Within DFT-PBEsol, a (1 0 0)-oriented Ag3Hf surface in P4/nmm (9.6 Å film) is found to have a WF of 3.87 eV.

a (1 0 1)-oriented ZnSr4 surface in I4/m (7.5 Å film) was studied in DFT-PBEsol, where its WF equals 2.52 eV.

a (1 0 0)-oriented InCuPd2 surface in I4/mmm (4.1 Å film) was studied in vdW-DF3-opt1 (remark: doubtful), where its WF equals 4.86 eV.

The (101) surface of RuNi8 in I4/mmm (12.7 Å film) was studied in HSEsol (remark: doubtful: the cells may be in different spin or electronic states, so their differences needn't come from the stated change), where its WF equals 4.53 eV.

Within hybrid DFT (HSE06), the (110) surface of MgRuGa in I4mm (6.7 Å film) is found to have a WF of 4.12 eV.

Within hybrid DFT (HSE06), a (1 1 0)-oriented AgPt2Mo surface in P4/mmm (3.9 Å film) is found to have a WF of 4.86 eV.

Within DFT (r2SCAN), a (1 1 0)-oriented Ca2Sr5 surface in C2/m (10.6 Å film) is found to have a WF of 2.62 eV.

Neutral V_N in a sheet of CuC3NH4I (40-atom cell) was studied in DFT (r2SCAN), where its WF equals 4.61 eV.

a (1 1 0)-oriented AgPdZrMg surface in F-43m (18.6 Å film) was studied in DFT (LDA), where its WF equals 4.12 eV.

Within DFT-PBEsol, a (0 1 0)-oriented Co2La2Ge2N surface in C2/m (3.9 Å film) is found to have a WF of 3.58 eV.

A (100) thin film of Pd2Pt5Fe5 (about 12 Å thick (on the ordered crystal's own axes), with Mn for the outermost Fe) was studied in DFT-PBEsol, where its WF equals 4.80 eV.

Within HISS+SOC, a (1 0 1)-oriented Sc2As surface in P4/nmm (13.9 Å film) is found to have a WF of 3.08 eV.

a (1 0 1)-oriented MoSi2-type AlAu2 surface in I4/mmm (12.4 Å film) was studied in r²SCAN+SOC, where its WF equals 4.75 eV.

a (10-10)-oriented MAX-phase GaTi2N surface (5.2 Å film) was studied in hybrid DFT (HSE06), where its WF equals 4.38 eV.

a (0 0 1)-oriented B19 IrW surface (19.2 Å film) was studied in DFT (r2SCAN), where its WF equals 5.11 eV.

a (1 0 0)-oriented Al2Ni3 surface in Fdd2 (6.3 Å film) was studied in SOGGA (remark: doubtful: the cells may differ in a second way, such as a distortion that only some of them made, so their differences needn't come from the stated change), where its WF equals 4.80 eV.